DFT results

| Compound | Symmetry | Case | Method | Ionization energy [eV] |
|---|---|---|---|---|
| Pb2HfRuO6 (100) surface | I4/m, No. 87 | 11.3 Å thick | r2SCAN | 4.58 |